Computed values

Within HISS, Zn2HfO4 (C2/m) is found to have a calculated widest gap near the Fermi level of 5.509 eV and a calculated gap between filled and empty levels of 5.509 eV.